Calculated properties

cubic CsPbBr₃ (Pm-3m) / r2SCAN with spin-orbit coupling / valence-band-edge valley splitting calculated with r²SCAN: 0.000 meV